Computed values

bare W(110), reaction MoO2Br2 → MoO2Br* + Br* at a full inhibitor layer of butanethiol (bound by BuSH → C4H9S* + ½ H2; 6.1 per nm²), 1.48 nm² cell by optB88-vdW//r²SCAN+rVV10 (remark: not checked against measurements; the inhibitors move aside, over an unknown barrier; the top may be a constrained point on the way into the layer) → energy of the transition state with respect to the separated reactants 2.15 eV, change in transition-state energy on inhibition, inhibited minus uninhibited, most favourable site on each surface 7.12 eV
amorphous HfO2 surface bearing 6.7 OH groups per nm², inhibitor layer of FC6H4NH2 (bound by FC6H4NH2 + OH* → C6H5NF* + H2O), 1.19 nm² supercell, coverage of 0.8 molecules/nm² by r²SCAN+rVV10 (remark: one patch of a glass that a learned potential made) → mean surface-adsorbate N-Hf bond length 2.11 angstrom, mean Bader charge summed over the atoms of a molecule's largest adsorbed fragment -0.66 e, change in the cell's dipole moment from the uninhibited surface (positive if its positive end points outward) -0.19 e Å
amorphous SiO2 surface bearing 4.1 OH groups per nm², reaction [C7H5O2]* + HfCl4 → Cl* + [C7H5O2]HfCl3 at a full inhibitor layer of benzoic acid (bound by PhCOOH + OH* → C7H5O2* + H2O; 3.4 per nm²), surface cell area 1.45 nm², p = 10 Pa by transition-state theory on optB88-vdW//r²SCAN+rVV10 (remark: not checked against measurements; an unconfirmed saddle; one patch of a glass that a learned potential made; the slab has a lower form; with estimated vibrations) → log10 of the net turnover frequency in s⁻¹ at 150 °C, neglecting competing reactions -2.5, log10 of the net turnover frequency in s⁻¹ at 250 °C, neglecting competing reactions -2.2, log10 of the net turnover frequency in s⁻¹ at 350 °C, neglecting competing reactions -2.0
pristine TiN(100), reaction Mo(CO)6 → Mo(CO)5* + CO* at a full inhibitor layer of methanethiol (bound by MeSH → CH3S* + ½ H2; 6.2 per nm²), less one molecule per cell,, surface cell area 1.78 nm², p = 10 Pa by transition-state theory on optB88-vdW//r²SCAN+rVV10 (remark: not checked against measurements; the product can fall back, so it assumes a further step that takes 1 s; with estimated vibrations) → log10 of the net turnover frequency in s⁻¹ at 150 °C, neglecting competing reactions -18.5, log10 of the net turnover frequency in s⁻¹ at 250 °C, neglecting competing reactions -18.0, log10 of the net turnover frequency in s⁻¹ at 350 °C, neglecting competing reactions -17.6
bare Cu(111), reaction [C6H6N]* + RuCpEt(CO)2 → Et* + [C6H6N]Ru(C5H5)(CO)2 (RuCpEt(CO)2 = dicarbonyl(cyclopentadienyl)(ethyl)ruthenium) at a full inhibitor layer of aniline (bound by aniline → C6H6N* + ½ H2; 5.4 per nm²), less one molecule per cell,, 1.48 nm² cell, gas at 10 Pa by transition-state theory on optB88-vdW//r²SCAN+rVV10 (remark: not checked against measurements; a lower path may exist; a surface atom is drawn up, over an unknown barrier; from a constrained structure, not a true saddle; the final products' energy is unknown; with estimated vibrations) → log10 of the net turnover frequency in s⁻¹ at 150 °C, neglecting competing reactions -38.9, log10 of the net turnover frequency in s⁻¹ at 250 °C, neglecting competing reactions -31.8, log10 of the net turnover frequency in s⁻¹ at 350 °C, neglecting competing reactions -27.0
bare Ru(0001), reaction Ru(EtCp)2 → C14H17Ru* + H* (by C-H scission; Ru(EtCp)2 = bis(ethylcyclopentadienyl)ruthenium) at a full inhibitor layer of phenol (bound by phenol → C6H5O* + ½ H2; 2.5 per nm²), less one molecule per cell,, 1.57 nm² cell by optB88-vdW//r²SCAN+rVV10 (remark: not checked against measurements) → reaction energy before product desorption, relative to the separated reactants -1.26 eV